Calculated properties

amorphous In-Ga-Zn oxide (In:Ga:Zn = 2:1:3), O atom (bonded to 4 Zn at 1.85 to 2.03 Å), defect-free, quenched sample 5 | r2SCAN with semicore states (remark: such values missed their lab check; a learned potential made the glass; the sign means little, as η is near 1) | oxygen-17 quadrupolar coupling C_Q 1.85 MHz